At the DFT-PBEsol level, tetragonal (P42/nmc) ZrO2 with uncompensated O vacancies on 1.56% of the O sites (coherent with the polar phase's (001) plane at 0% biaxial strain, in its own energetically preferred orientation, Zr32O63 simulation cell) (remark: not checked against measurements) shows a shortest edge of the pseudocubic cell of 5.051 Å, a middle edge of the pseudocubic cell of 5.060 Å and a longest edge of the pseudocubic cell of 5.255 Å. According to r2SCAN+rVV10, wurtzite GaN with 18.8% Mg on the cation sublattice compensated by V_N on 6.25% of N sites (0 GPa, Ga39Mg9N45 quasirandom supercell, single configuration) has a volume per cation site of 23.64 Å³, a c/a ratio of 1.612 and a mean internal parameter u of 0.3863.